DFT results

Au2ClF3 [C2], ordered, space group C2, 50% unlike pairs by r2SCAN+D3(BJ) -> theoretical band gap 0.00 eV
CoPd2Zn [P4mm] by DFT-HSE06 -> theoretical band gap 0.00 eV
C2H8ClN5O [P-1] by HSE06+D3 -> theoretical band gap 5.85 eV
ordered RbAlSe1.5S0.5 [P1], under 4 GPa by DD-RSH-CAM -> theoretical band gap 4.88 eV
SbSe2 [P6_3/mmc] by DFT (LDA) -> theoretical band gap 0.00 eV
Fe3CoPd4 [P4/mmm] by DFT-r2SCAN -> theoretical band gap 0.00 eV
Sn3PbTe4 [Pm-3m] by MS1 -> theoretical band gap 0.00 eV
UMo6S8 [R-3] by SOGGA11 -> theoretical band gap 0.00 eV
Ir2NbGe2 [I4/mmm] by DFT-PBEsol -> theoretical band gap 0.00 eV
ordered In0.6Al0.4P0.6Sb0.4 [Imm2] by DFT-HSE06 -> theoretical band gap 1.16 eV
C32H30O8S2 [P-1] by HSE06+D3(BJ) -> theoretical band gap 1.22 eV
Ir2Pt2Ni3Al7 [P4/mmm] by HISS -> theoretical band gap 0.00 eV
Ni3Cu3Ga2 [Pmmm], -1.5% biaxial strain in the (010) plane by DFT-r2SCAN -> theoretical band gap 0.00 eV
HgMg4Se2Te3 [R3m], +1.6% uniaxial strain along [11-20] by DFT-HSE06 -> theoretical band gap 1.50 eV
titanite-type CaGe2O5 [C2/c], -1.2% biaxial strain in the (100) plane by DFT-HSE06 -> theoretical band gap 4.83 eV
C2H2N6O4 [P2_1/c], under 4 GPa by EV93 -> theoretical band gap 3.04 eV
cubic perovskite barium metatitanate, under +4.5% shear between [001] and [110] by GW (G₀W₀@PBE) -> theoretical band gap 2.90 eV [experimental value: unstrained BaTiO3 (Pm-3m): band gap = 3.41 eV (thermal gap from high-temperature equilibrium conductivity (above 600 C), conductivity minimum vs PO2)]
silicon(IV) sulfide (SiS2) [Pa-3] by WC -> theoretical band gap 0.00 eV
C10H12N2S4 [P-1] by r2SCAN+D3(BJ) -> theoretical band gap 3.08 eV
ScAgNiGa [P-3m1] by revTPSS -> theoretical band gap 0.00 eV
ordered CsEuP0.5As0.5 [P4mm] by DFT-HSE06 (remark: doubtful) -> theoretical band gap 1.33 eV
Zr4Te5S [C2/m], -3% biaxial strain in the (010) plane by DFT (LDA) -> theoretical band gap 0.00 eV
CaMnF6 [Fm-3m] by DFT-PBEsol -> theoretical band gap 2.36 eV
CrIBr2 [C2], FM spin arrangement by DFT-HSE06 -> theoretical band gap 2.23 eV